At the r2SCAN level, CaB₆O₁₀ (P2₁/c, no. 14) shows a net spin moment of 0.00 μ_B/atom.
At the r2SCAN level, Mn3WO6 (R-3) shows a net spin moment of 0.00 μ_B/atom.